Within PET-OMat-S (machine-learned potential), B4PAs2Sb (space group Pmm2) is found to have an elastic Debye temperature θD of 628.5 K.